Computed values

| Compound | Case | Theory | Remark | Defect level (+1/0) above EV of a-Al2O3 [eV] |
|---|---|---|---|---|
| oxygen-vacancy–fluorine complex near the interface of an amorphous Al2O3 film on amorphous SiO2 | 2.1 Å deep in a-Al2O3, measured from interface 1 | DFT-HSE06 | one site in one model; a metastable level; the glass itself may hold the carrier; this method missed its lab check | 5.03 |